Q: What does DFT (PBEsol) give for Sr$_2$MgTe$_3$ (P$\bar{3}$m1)?
A: The lowest q = 0 optical phonon frequency ν$_{opt}$ (minus sign if imaginary) is 61.43 cm-1, the mean electronic dielectric constant ε$_∞$ is 7.029, the mean κ$_{lat}$ (T = 300 K) is 2.340 W/(m·K), the in-plane (⊥ c) lattice thermal conductivity at 300 K is 2.070 W/(m·K), the κ$_{ph}$ ∥ c at 300 K is 2.881 W/(m·K) and the mean phonon thermal conductivity κ$_{ph}$ at 300 K, excluding phonon-isotope scattering is 2.368 W/(m·K).

Task: estimate the hybrid DFT (HSE06) result for Zr$_2$TiAg (P4/mmm) (cell parameters taken from Zr$_2$TiCu).
Answer: lowest q = 0 optical phonon frequency ν$_{opt}$ (minus sign if imaginary) 118.9 cm-1

Task: estimate the DFT (PBEsol) result for Y$_2$SiSe (P4/mmm).
Answer: lowest q = 0 optical phonon frequency ν$_{opt}$ (minus sign if imaginary) 98.86 cm-1, ρ$_{ph}$(300 K) in the ab plane 18.35 μΩ·cm, c-axis resistivity due to electron-phonon scattering at 300 K 17.31 μΩ·cm, EPC constant λ 0.143 and electronic mean free path ℓ at 300 K 19.60 nm

Q: What does B3LYP give for HgBe$_3$S$_3$Se (R3m)?
A: The lowest q = 0 optical phonon frequency ν$_{opt}$ (minus sign if imaginary) is 41.34 cm-1.

Q: What does PET-OMat-S+D3(BJ) (machine-learned potential) give for CuAu-type In$_{0.5}$Ga$_{0.5}$As (+3% axial strain along [001] at fixed cross-section)?
A: The lowest q = 0 optical phonon frequency ν$_{opt}$ (minus sign if imaginary) is 53.29 cm-1.

Task: estimate the SevenNet-0 (machine-learned potential) result for Sr$_2$AuCoSi$_2$ (P$\bar{4}$m2) (remark: not the ground state; doubtful: it relaxed to a cell whose proportions differ from the given one's by over 8%).
Answer: lowest q = 0 optical phonon frequency ν$_{opt}$ (minus sign if imaginary) -52.64 cm-1

Q: What does DFT (PBEsol) give for KMgCuSe2 (P2/c) (at 6 GPa) (remark: doubtful: two programs disagree under PBEsol)?
A: The lowest q = 0 optical phonon frequency ν$_{opt}$ (minus sign if imaginary) is -47.44 cm-1.

Task: estimate the DFT (r2SCAN) result for InAl$_2$As$_3$ (Imm2) (at a pressure of 4 GPa).
Answer: lowest q = 0 optical phonon frequency ν$_{opt}$ (minus sign if imaginary) 67.17 cm-1, mean κ$_{lat}$ (T = 300 K) 26.39 W/(m·K) and mean phonon thermal conductivity κ$_{ph}$ at 300 K, excluding phonon-isotope scattering 26.44 W/(m·K)

Task: estimate the DFT (r2SCAN) result for MgSc$_2$GeN$_4$ (I$\bar{4}$2m).
Answer: lowest q = 0 optical phonon frequency ν$_{opt}$ (minus sign if imaginary) 236.1 cm-1, mean electronic dielectric constant ε$_∞$ 5.507, directionally averaged long-wavelength refractive index 2.347 and optical birefringence (extraordinary minus ordinary) 0.029

Task: estimate the PET-OMAD-S (machine-learned potential) result for PbCd$_3$S$_4$ (Cm).
Answer: lowest q = 0 optical phonon frequency ν$_{opt}$ (minus sign if imaginary) 32.74 cm-1

Q: What does SevenNet-0 (machine-learned potential) give for ZrNiSi (C2/m)?
A: The lowest q = 0 optical phonon frequency ν$_{opt}$ (minus sign if imaginary) is 106.0 cm-1.

Q: What does hybrid DFT (HSE06) give for TaRh$_2$Ni (P4/mmm)?
A: The lowest q = 0 optical phonon frequency ν$_{opt}$ (minus sign if imaginary) is 120.8 cm-1.